Simulation summary

We ran RPBE on r²SCAN geometries on magnesium hopping between interstitial positions in cubic ZrN (zirconium nitride) (No. 225) (remark: not checked against measurements) and found that its migration barrier in all three dimensions is 1.67 eV and its dissolution energy of Mg at the rate-limiting saddle point (reference: bulk magnesium) is 10.08 eV.
We ran DFT-r2SCAN on Au migration by the vacancy mechanism in Ni3Si (Pm-3m) (on Ni's site, paired with a vacancy of Ni) (remark: not checked against measurements; an upper bound; activation energies built on it missed their lab check) and found that its migration barrier in all three dimensions is 1.34 eV and its highest saddle-point energy for solute jumps, relative to the most stable solute–vacancy pair is 0.68 eV.
When Cd migration by the vacancy mechanism in TaN (P-6m2) (on Ta's site, paired with a vacancy of Ta) is calculated with optB86b-vdW on r²SCAN geometries (remark: not checked against measurements; activation energies built on it missed their lab check), the Em in the (001) plane is 3.57 eV, the Em (3D), upper bound is 4.22 eV and the highest saddle-point energy for solute jumps, relative to the most stable solute–vacancy pair is 1.53 eV.
We ran RPBE on diffusion of the pair of substitutional P and a vacancy on Ni sites in bulk NiAl (remark: the same calculation in r2SCAN missed its lab check; a path might leave an antisite behind) and found that its migration barrier Em is 1.81 eV.